Simulation summary

At the PET-OMat-S (machine-learned potential) level, Y$_2$Ni$_2$Si (Immm) shows a compression modulus of 95 GPa.

At the DFT (PBEsol) level, LiZn2InSe4 (I-42m) shows a compression modulus of 48 GPa.

According to DFT (PBEsol), Zr$_2$Ti$_2$C$_3$ (R-3m) has a compression modulus of 168 GPa.

According to WC, GaBP$_2$ (P-4m2) has a compression modulus of 118 GPa.

According to DFT (PBEsol), MgPtPdSi (Pmmm) has a compression modulus of 165 GPa.

According to MACE-MPA-0 (machine-learned potential), CoPdNi$_2$N (P4/mmm) (remark: not the ground state) has a compression modulus of 197 GPa.

At the hybrid DFT (HSE06) level, Nb$_3$W$_2$ (I4/mmm) shows a compression modulus of 233 GPa.

According to MACE-MPA-0 (machine-learned potential), Ag$_2$FeVS$_4$ (Amm2) (remark: not the ground state; doubtful) has a compression modulus of 51 GPa.